- H-terminated Si(100)-(2×1) (one H per dimer atom), etch step H(g) → H (on the site's neighbour Si), with the surface's Si-Si parted (the first reaction of H• near the Sn-Si back bond of (*Si)2(*SiH)SnH; Sn in place of the reacting Si atom), periodic slab with a lateral area of 1.18 nm²: rev-vdW-DF2//r2SCAN+rVV10 (remark: not checked against measurements) reaction energy (from the separated reactants to the product) -1.10 eV
- defective α-AlF₃(01-12) surface with one AlF₃ added as an ad-unit, ligand transfer F* + Hhfac → hfac* + HF, which hands hfac to the added Al atom (originally bonded to 5 F), lateral cell area of 1.92 nm²: r2SCAN+rVV10 (remark: not checked against measurements; the product has a lower form) reaction energy (from the separated reactants to the separated products) 0.55 eV, desorption energy of the gaseous product 0.37 eV
- *CH₃C(CH)NCHCH decomposition to *CH₃CCH + *CHCHN over the Ni/Si-terminated (010) facet of NiSi (lattice constants b < a < c): optB88-vdW//rev-vdW-DF2 (remark: not checked against measurements) reaction energy (each species adsorbed separately) -0.10 eV
- the reaction Al(N(CH3)2)2Cl* → Al(N(CH3)2)Cl* + N(CH3)2* on Al-terminated D023-ZrAl3(110): rev-vdW-DF2 (remark: this method puts whole depositions too far uphill) reaction energy (each species adsorbed separately) -0.31 eV
- loss of one H atom from adsorbed CH₃CH₂CH₂CH₂ to the Ir(100) surface, leaving CH₃CH₂CHCH₂* and H*: RPBE//rev-vdW-DF2 (remark: not checked against measurements) reaction energy (each species adsorbed separately) -0.38 eV
- reaction Rh(EtCp)* + O* → Rh(cyclo[C(CHCH3)CHCHCHCH])* + OH* on Rh(100): RPBE//rev-vdW-DF2 (remark: this method puts whole depositions too far uphill; an adsorbate's ring lies on the surface, and has nearly left its metal) reaction energy (each species adsorbed separately) 0.00 eV
- reaction CuI* → Cu* + I* on Al-terminated θ-CuAl₂(001) precovered with 6.8 CH₃ per nm², simulation cell of 1.46 nm² in the surface plane: RPBE//rev-vdW-DF2 (remark: this method puts whole depositions too far uphill; the surface itself rearranges; the layer rearranges into a higher form than its reference, and a lower one may exist; an adsorbed atom has sunk below the surface) reaction energy (each species adsorbed separately) 0.17 eV
- CH₃CCH(a) → CH₃CC(a) + H(a) on HfN(100)-Hf/N: rev-vdW-DF2 (remark: not checked against measurements) reaction energy (each species adsorbed separately) 0.03 eV
- m-ZrO₂(-111) surface hydroxylated with 4.5 bridge-bonded OH per nm², reaction O-Zr(NEtMe)3* + OH → O-Zr(NEtMe)2(OH)* + NEtMe (ligand's substitution by a radical; following O-H* + Zr(NEtMe)4 → O-Zr(NEtMe)3* + HNEtMe; the grafted Zr is bonded to two O of the surface), 1.33 nm² slab cell: HSE06-D3(BJ)//r2SCAN+rVV10 (remark: not checked against measurements) reaction energy (from the separated reactants to the separated products) -1.76 eV
- reaction SiH₃CH₃* → SiH₂CH₃* + H* on Si-terminated CoSi₂(111) precovered with 3.6 CO per nm², simulation cell of 1.12 nm² in the surface plane: rev-vdW-DF2 (remark: not checked against measurements) reaction energy (each species adsorbed separately) -0.49 eV
- the reaction SiBrCH3* → SiCH3* + Br* on Si-terminated ZrSi2(021) (axes c < a < b): r2SCAN+rVV10//rev-vdW-DF2 (remark: not checked against measurements) reaction energy (each species adsorbed separately) -0.86 eV
- Al(Me-amd)(C₂H₅)₂(ads) → Al(C₂H₅)₂(ads) + Me-amd(ads) on Al-terminated Ni₂Al₃(10-11), Me-amd: N,N'-dimethylacetamidinate: r2SCAN+rVV10//rev-vdW-DF2 (remark: this method puts whole depositions too far uphill) reaction energy (each species adsorbed separately) -0.30 eV
- dissociation of adsorbed Al(CH₃CH(CH₂)CH₃)F₂ into adsorbed AlF₂ and adsorbed CH₃CH(CH₂)CH₃ on Al/Ru-terminated RuAl(110): r2SCAN+rVV10//rev-vdW-DF2 (remark: this method puts whole depositions too far uphill; the slab's lower magnetic state isn't used) reaction energy (each species adsorbed separately) -0.34 eV
- N₂O(ads) → N₂(ads) + O(ads) on Ru(0001) at a PF₃ precoverage of 2.9 nm⁻², simulation cell of 1.02 nm² in the surface plane: RPBE//rev-vdW-DF2 (remark: not checked against measurements) reaction energy (each species adsorbed separately) -3.20 eV
- amorphous Ga2O3, reaction Ga-O + HF → Ga-F + H-O of one molecule with one Ga-O bond, at one 1.9 Å bond picked as typical, with the attacked Ga bonded to 4 O, and the leaving O to 3 Ga at angles of 101° and 137° to the bond: rev-vdW-DF2 on r2SCAN+rVV10 geometries (remark: the same calculation in r2SCAN+rVV10 missed its lab check on reaction energies; a learned potential made the glass; other bonds change too; the search is unsure in glasses with a metal; the molecule falls apart with no barrier; includes a lasting rearrangement of the glass) reaction energy (from the free gas and the empty glass, negative if favourable) -0.07 eV
- surface reaction C₂H₄(a) → CH₂CH(a) + H(a) on the Si termination of HfSi(210) (unit cell axes b < c < a): rev-vdW-DF2 (remark: not checked against measurements) reaction energy (each species adsorbed separately) -0.14 eV
- reaction SiI* + H* → HI* + Si* on Mo/Si-terminated tetragonal MoSi2(110): rev-vdW-DF2 (remark: not checked against measurements) reaction energy (each species adsorbed separately) 0.82 eV
- bare (110) surface of GaP, etch step *GaCl2 + Cl2(g) → *GaCl2-Cl + Cl (on 1 P), where Cl is shared with Ga (Cl2 splitting its Cl-Cl bond; once the site has reacted with 2 Cl2), periodic slab with a lateral area of 1.25 nm²: rev-vdW-DF2//r2SCAN+rVV10 (remark: not checked against measurements) reaction energy (from the separated reactants to the product) -2.97 eV
- AlH(CH₃)* → Al(CH₃)* + H* step on the (001) face of Al/Cu-terminated η2-CuAl, indexed with b < c < a: RPBE//rev-vdW-DF2 (remark: this method puts whole depositions too far uphill) reaction energy (each species adsorbed separately) 0.29 eV
- LaAlO₃ glass, reaction Al-O + HF → Al-F + H-O of one molecule with one Al-O bond, one typical site, d(Al–O) = 1.77 Å, ∠Al–O–X = 98°, 101° and 139° to this bond, attacked Al coordination 4 O, leaving O coordination 1 Al + 3 La: PBE0-D3(BJ) on r2SCAN+rVV10 geometries (remark: the same calculation in r2SCAN+rVV10 missed its lab check on reaction energies; a learned potential made the glass; other bonds change too; the search is unsure in glasses with a metal; the molecule falls apart with no barrier; the attacked bond doesn't fully break; includes a lasting rearrangement of the glass) reaction energy (from the free gas and the empty glass, negative if favourable) -0.19 eV
- amorphous Na2Si2O5, reaction Na-O + H2 → Na-H + H-O of one molecule with one Na-O bond, lowest found in a search over such bonds: r2SCAN+rVV10 (remark: this method missed its lab check on reaction energies; a learned potential made the glass; the search is unsure in glasses with a metal; the attacked bond doesn't fully break) reaction energy (from the free gas and the empty glass, negative if favourable) 0.52 eV
- NH₂/NH-terminated β-Si₃N₄(0001) (6.0 and 6.0 nm⁻², respectively), reaction N-SiH2I* + NH2 → N-SiH2(NH2)* + I (ligand's substitution by a radical; following N-H* + SiH2I2 → N-SiH2I* + HI; the grafted Si is bonded to one NH of the surface), periodic cell with a 1.50 nm² cross section: HSE06-D3(BJ)//r2SCAN+rVV10 with a ωB97M-V cluster correction (remark: not checked against measurements; the products apart lie too high, without the free I atom's spin-orbit coupling) reaction energy (from the separated reactants to the separated products) -1.10 eV
- elementary step PtO(CH₂CHCH₂)* + * → PtO* + CH₂CHCH₂* on Pt(111): RPBE//rev-vdW-DF2 (remark: this method puts whole depositions too far uphill) reaction energy (each species adsorbed separately) -0.35 eV
- reaction Si₃H₈* → SiH₃SiH₂SiH₂* + H* on Ru/Si-terminated CsCl-type RuSi(110) precovered with 12.3 O per nm², simulation cell of 0.97 nm² in the surface plane: rev-vdW-DF2 (remark: not checked against measurements; the surface itself rearranges; the layer rearranges into a lower form than its reference; an adsorbed state may be short-lived; it may split as it lands; the layer has a lower arrangement that the search missed; the search may have missed a lower arrangement of the layer; may include a further rebuilding of the surface) reaction energy (each species adsorbed separately) 0.07 eV